Calculated properties

crystal; space group; functional; remark; result
RuScB4; Pbam, orthorhombic; DFT-r2SCAN; -; "wavelength (dip in reflectance) 620 nm; reflectance (dip in reflectance) 43 %"
Zn4Hf3Mg; Pmmm, orthorhombic; DFT-r2SCAN; -; "interband ε2 (3 eV) 14; interband ε2 (5 eV) 7.6"
NiYBN; P4/nmm, tetragonal; DFT-r2SCAN; -; states at the Fermi level 0.33 per eV per atom
Ta3YN6; P2_1/m, monoclinic; r2SCAN + spin-orbit coupling; -; "valence spin splitting 0.00 meV; valence spin splitting coefficient α 0.00 eV Å; conduction spin splitting 0.00 meV; conduction spin splitting coefficient α 0.00 eV Å"
GaZn3Pt4Y2; P-4m2, tetragonal; DFT-r2SCAN; -; "mean Bader charge (Y) 1.88 e; mean Bader charge (Pt) -1.27 e; mean Bader charge (Zn) 0.27 e; mean Bader charge (Ga) 0.50 e"
CrTlSeO6; P312, trigonal; DFT-r2SCAN; -; "electrons per atom (filled shells, Se 4p) 1.5; band centre from the Fermi level (filled shells, Se 4p) -7.54 eV; electrons per atom (filled shells, O 2p) 4.8; band centre from the Fermi level (filled shells, O 2p) -3.93 eV"
TmCaKBr6; P-31c, trigonal; r2SCAN+rVV10 shifted to the HSE06 gap; 4f levels left out; "onset of direct absorption at 1 per μm 5.99 eV; calculated onset above band gap 0.08 eV; onset of direct absorption at 10 per μm 6.10 eV; direct absorption at 589 nm 0.00 per μm; efficiency of an ideal solar cell 0.5 μm thick by direct absorption 0.0 %"
PtCaP; I4_1md, tetragonal; DFT-r2SCAN; -; "electrons per atom (filled shells, Pt 5d) 9.1; band centre from the Fermi level (filled shells, Pt 5d) -3.79 eV; electrons per atom (filled shells, P 3p) 4.1; band centre from the Fermi level (filled shells, P 3p) -3.78 eV"